Computed values

tetradymite-type Sb2Te2Se, V_Sb defect; DFT-HSE06; acceptor ionization energy (0/-1): 0.00 eV; charge-state transition level (0/-1) under the CBM: 0.35 eV; charge-state transition level (-1/-2) referenced to the VBM: 0.00 eV; charge-state transition level (-1/-2) under the CBM: 0.35 eV; charge-state transition level (-2/-3) referenced to the VBM: 0.00 eV; charge-state transition level (-2/-3) under the CBM: 0.35 eV